Calculated properties

When neutral cadmium on the arsenic site (4-fold site) in BaSrCd4As4 [P-3m1, No. 164] (30-site supercell) is calculated with GGA-PBE (remark: doubtful: the moment doesn't fit the electron count, so bands are partly filled on this k-mesh), the net spin magnetization integrated over the cell is 1.221 μB and the largest local spin magnetic moment μ_spin is 0.094 μB.
We ran LDA on an antimony-for-selenium substitution (next to 3 Pt) in Sn2PtS4Se2 [P3m1, No. 156] (12.5% Sb doping) (remark: doubtful: the moment doesn't fit the electron count, so bands are partly filled on this k-mesh) and found that its net spin magnetization integrated over the cell is 0.679 μB and its largest local spin magnetic moment μ_spin is 0.133 μB.
We ran B3LYP on a neutral missing mercury atom (site 2 of 3) in HgCdS2 [Cm, No. 8] (36-site supercell) (remark: doubtful) and found that its net spin magnetization integrated over the cell is 2 μB.
When a gallium-for-silicon substitution in TiSiO4 (titanium orthosilicate) [P321, No. 150] (1 of 6 replaced) is calculated with r2SCAN+rVV10, the net spin magnetization integrated over the cell is 1 μB and the largest local spin magnetic moment μ_spin is 0.119 μB.
We ran GGA-PBEsol on a neutral missing arsenic atom (site 2 of 3) in Al6PAs3Sb2 [Pmm2, No. 25] (24-site supercell) (remark: doubtful) and found that its net spin magnetization integrated over the cell is 0.333 μB and its largest local spin magnetic moment μ_spin is 0.061 μB.
When a fluorine-for-oxygen substitution in rhombohedral sodium metaniobate [R3c, No. 161] (1 of 18 replaced) is calculated with r2SCANh (remark: doubtful), the net spin magnetization integrated over the cell is 1 μB.
We ran vdW-DF-cx on a neutral missing fluorine atom in AgAuF4 (silver tetrafluoroaurate) [I4/mcm, No. 140] (24-site supercell) and found that its net spin magnetization integrated over the cell is 1 μB and its largest local spin magnetic moment μ_spin is 0.487 μB.
We ran GGA-PBEsol on Sb substituting for Ti in HfZr2TiO8 [I-4] (1 in 4) and found that its net spin magnetization integrated over the cell is 0.999 μB and its largest local spin magnetic moment μ_spin is 0.237 μB.
We ran GGA-PBE on neutral gallium on the arsenic site (next to 1 Al and 3 Ga) in Ga2AlAs3 [P3m1, No. 156] (54-site supercell) (remark: doubtful) and found that its net spin magnetization integrated over the cell is 0.264 μB and its largest local spin magnetic moment μ_spin is 0.028 μB.
When neutral gallium on the phosphorus site in GaAlNP [R3m, No. 160] (28-site supercell) is calculated with PBE+D4 (remark: doubtful: the moment doesn't fit the electron count, so bands are partly filled on this k-mesh), the net spin magnetization integrated over the cell is 1.334 μB and the largest local spin magnetic moment μ_spin is 0.417 μB.
When Mn substituting for Zn (site 4 of 4) in CdZn2O3 [Cm] (8.33% Mn) is calculated with r²SCAN, the net spin magnetization integrated over the cell is 4.926 μB and the largest local spin magnetic moment μ_spin is 4.351 μB.
When a selenium-for-nitrogen substitution in willemite-II trisilicon tetranitride [I-43d, No. 220] (1 of 16 replaced) is calculated with PBE+D3 (remark: doubtful), the net spin magnetization integrated over the cell is 0.481 μB and the largest local spin magnetic moment μ_spin is 0.123 μB.
When an oxygen-for-nitrogen substitution in Ca2NH (dicalcium nitride hydride) [P-3m1, No. 164] (1 of 9 replaced) is calculated with RPBE+D3, the net spin magnetization integrated over the cell is 1 μB and the largest local spin magnetic moment μ_spin is 0.013 μB.
When a gallium-for-tin substitution in Sn2TiGeSe8 [P-4, No. 81] (1 of 4 replaced) is calculated with LDA (remark: doubtful: the moment doesn't fit the electron count, so bands are partly filled on this k-mesh), the net spin magnetization integrated over the cell is 0.800 μB and the largest local spin magnetic moment μ_spin is 0.068 μB.
We ran r2SCAN+D3(BJ) on As substituting for S in demicheleite-(Cl) (BiSCl) [Pnma] (1 in 8) and found that its net spin magnetization integrated over the cell is 1 μB and its largest local spin magnetic moment μ_spin is 0.180 μB.
We ran LAK on a gallium-for-zinc substitution in perovskite potassium zinc trifluoride [Pm-3m, No. 221] (25% Ga doping) (remark: doubtful: the moment doesn't fit the electron count, so bands are partly filled on this k-mesh) and found that its net spin magnetization integrated over the cell is 0.594 μB and its largest local spin magnetic moment μ_spin is 0.265 μB.
We ran PBE+D3 on a neutral Ga vacancy in zinc-blende GaP [F-43m] (32-atom cell) (remark: doubtful: the moment doesn't fit the electron count, so bands are partly filled on this k-mesh) and found that its net spin magnetization integrated over the cell is 1.888 μB and its largest local spin magnetic moment μ_spin is 0.335 μB.
When Ca8SCl15 [Cm, No. 8] (dopants far apart) is calculated with revPBE+D3(BJ), the net spin magnetization integrated over the cell is 2 μB and the largest local spin magnetic moment μ_spin is 0.484 μB.
When a neutral Co-on-Ta antisite in TaIrCo2 [P4/mmm] (32-atom cell) is calculated with r²SCAN (remark: doubtful), the net spin magnetization integrated over the cell is 19.17 μB.
We ran GGA-PBE on a neutral missing aluminum atom (site 6 of 6) in Al6PAs5 [P3m1, No. 156] (48-site supercell) (remark: doubtful) and found that its net spin magnetization integrated over the cell is 1.004 μB.
When neutral interstitial lithium in LiPF6 (lithium hexafluorophosphate) [R-3, No. 148] (biaxial ε_∥ = +3%, (0001) plane in the ordered lattice's basis, cell size 32 atoms) is calculated with PBEsol+D3, the net spin magnetization integrated over the cell is 1 μB and the largest local spin magnetic moment μ_spin is 0.377 μB.
We ran GGA-PBEsol on a sulfur-for-fluorine substitution in SrHF (strontium hydride fluoride) [I-4m2, No. 119] ((001)-oriented, in-plane biaxial strain of +0.75%, 1 of 8 sites doped) and found that its net spin magnetization integrated over the cell is 1 μB and its largest local spin magnetic moment μ_spin is 0.338 μB.
We ran r²SCAN on a neutral missing lithium atom (site 1 of 2) in Li2TaNbO6 [R3, No. 146] (40-site supercell) and found that its net spin magnetization integrated over the cell is 1 μB and its largest local spin magnetic moment μ_spin is 0.143 μB.
When a nitrogen-for-oxygen substitution (next to 1 Hf and 1 Sn) in HfSnO4 [Pmma, No. 51] (6.25% N doping) is calculated with r²SCAN, the net spin magnetization integrated over the cell is 1 μB and the largest local spin magnetic moment μ_spin is 0.676 μB.